First-principles data

DFT-r2SCAN run on rhombohedral perovskite LaAlO₃, phosphorus incorporated on the lanthanum sublattice finished: dNN(P–O) at q = +2 = 1.50 Å, magnitude of the P displacement from its lattice site for defect charge +2 = 1.03 Å, dNN(P–O) at q = 0 = 1.68 Å, magnitude of the P displacement from its lattice site for defect charge 0 = 0.90 Å
DFT-HSE06 run on ZnInGaO4 (R3m), P on O's site, on the 3a site with 3 Ga neighbours at a mean 1.91 Å (remark: this charge state isn't settled) finished: dNN(P–O) at q = +7 = 1.54 Å, magnitude of the P displacement from its lattice site for defect charge +7 = 2.66 Å, magnitude of the P displacement from its lattice site for defect charge +5 = 2.49 Å